Compound & Space group & Theory & Formation enthalpy [eV per atom] \\
\hline
K2CaSiO4 & Pca2_1 & DFT (r2SCAN) & -2.7 \\
CuSb2Te & P-3m1 & r²SCAN+D4 & 0.0 \\
Sc8In23MoS48 & R3 & DFT (r2SCAN) & -1.1 \\
TaSiSb & P4/nmm & vdW-DF-cx & -0.4 \\